HSE06 run on (100) BaMgS2 surface [Pnma, #62], 7.1 Å film finished: calculated bandgap energy = 2.6 eV
HSE06 run on fluorite ceria finished: calculated bandgap energy = 3.6 eV [expt.: band gap 3.2 eV (approximate value)]
HSE12s run on Ru4CuAl5, (110) surface slab, about 9 Å thick ({310} on the underlying cubic axes), with Ni for the outermost Ru finished: calculated bandgap energy = 0.0 eV
r2SCAN+D3(BJ) run on (10-10) CaPd4Ga2Al surface [R-3m, #166], 3.7 Å film finished: calculated bandgap energy = 0.0 eV